DFT results

We ran HSE06 on Li on Ga's site next to interstitial F in wurtzite GaN [P63mc] (remark: Li_Ga–F_i(0) can rearrange into a lower defect; Li_Ga–F_i can rearrange into a lower defect) and found that its transition level above valence band (0/-1) is 1.02 eV and its transition level below conduction band (0/-1) is 2.18 eV.